Simulation summary

With PET-OMAD-S (machine-learned potential), we obtain for a neutral Y monovacancy (15-fold site) in AlY3N (No. 63) (30-atom supercell, referenced to the pure elements) a defect formation enthalpy ΔH_f of 2.7 eV.
Calculations on neutral antisite Zr on the Pd sublattice in PdRuZr2 (No. 123) (32-atom supercell, referenced to the pure elements) with DFT-r2SCAN yield a defect formation enthalpy ΔH_f of 2.0 eV.
With PET-OMat-S (machine-learned potential), we obtain for neutral antisite Ni on the Ge sublattice in Heusler Ni2LiGe (No. 225) (32-atom supercell, referenced to the pure elements) a defect formation enthalpy ΔH_f of 1.6 eV.
Calculations on a neutral Co-on-Fe antisite in Fe2IrCo5 (I4/mmm) (32-atom cell, from the pure elements) with r2SCAN+rVV10 yield a defect formation enthalpy ΔH_f of 0.4 eV.
With DFT-HSE06, we obtain for a neutral Y vacancy in YHfNi (P4/nmm) (24-atom cell, from the pure elements) (remark: doubtful: it includes the strain energy of another functional's geometry) a defect formation enthalpy ΔH_f of 3.1 eV.
Calculations on a neutral O interstitial in Y3Zn11 (C2/m) (28-atom cell, Y-rich) with MS-B86bl (remark: doubtful: it includes the strain energy of another functional's geometry) yield a defect formation enthalpy ΔH_f of -2.7 eV.
Calculations on a neutral Ge-on-Be antisite in BeAcGeH (P3m1) (36-atom cell, from the pure elements) with SevenNet-l3i5 (machine-learned potential) yield a defect formation enthalpy ΔH_f of -0.5 eV.
Calculations on a neutral W monovacancy in TiWSiGe3 (No. 5) (36-atom supercell, referenced to the pure elements) with rev-vdW-DF2 (remark: doubtful: it includes the strain energy of another functional's geometry) yield a defect formation enthalpy ΔH_f of 0.7 eV.
Calculations on neutral interstitial Li in MoWTi2Te8 (No. 25) (24-atom supercell, referenced to the pure elements) with DFT-HSE06 (remark: doubtful: it includes the strain energy of another functional's geometry) yield a defect formation enthalpy ΔH_f of -1.4 eV.
Calculations on a neutral Bi vacancy in NaLi2LaBi2 (C2/m) (24-atom cell, from the pure elements) with DFT-PBEsol yield a defect formation enthalpy ΔH_f of 3.2 eV.
With DFT-r2SCAN, we obtain for a neutral Ge-on-Si antisite (next to 1 Ge and 3 Si) in GeSi3 (Pmm2) (32-atom cell, Ge-rich) a defect formation enthalpy ΔH_f of 0.0 eV.
Calculations on a neutral Rh-on-Ni antisite in YRh4NiGa2 (P4/mmm) (32-atom cell, from the pure elements) with DFT-PBEsol yield a defect formation enthalpy ΔH_f of 0.6 eV.